{"compound": "KBa7Fe2Ti3Nb3O24", "space_group": "R3m", "method": "PBEsol+U", "minimum principal piezoelectric strain coefficient for a field along the polar axis [pC/N]": 8.3, "maximum thickness-shear electromechanical coupling coefficient k² [%]": 25.4, "maximum e31,f [C/m²]": 5.21, "largest ratio of the squared effective piezoelectric coefficient e31,f to the absolute permittivity [GPa]": 16.4}
{"compound": "hexagonal NdN (neodymium mononitride)", "space_group": "No. 186", "method": "DFT-LDA", "minimum principal piezoelectric strain coefficient for a field along the polar axis [pC/N]": -15.5, "maximum thickness-shear electromechanical coupling coefficient k² [%]": 31.2, "maximum e31,f [C/m²]": 2.85, "largest ratio of the squared effective piezoelectric coefficient e31,f to the absolute permittivity [GPa]": 31.4}
{"compound": "hexagonal LiCaPO₄ (lithium calcium orthophosphate)", "space_group": "No. 173", "method": "r2SCAN meta-GGA", "minimum principal piezoelectric strain coefficient for a field along the polar axis [pC/N]": -1.1, "maximum thickness-shear electromechanical coupling coefficient k² [%]": 0.6, "maximum e31,f [C/m²]": 0.37, "largest ratio of the squared effective piezoelectric coefficient e31,f to the absolute permittivity [GPa]": 1.6}
{"compound": "rhombohedral NbTiBaKO₆", "space_group": "No. 160", "method": "r2SCAN meta-GGA", "minimum principal piezoelectric strain coefficient for a field along the polar axis [pC/N]": 6.0, "maximum thickness-shear electromechanical coupling coefficient k² [%]": 88.0}